Computed values

PbTe2 (112) surface (space group I4/mcm) by DFT-PBEsol => surface energy 0.24 J/m²
Hf6InN3 (100) surface (space group P2_1/m) by DFT-PBEsol => WF 3.86 eV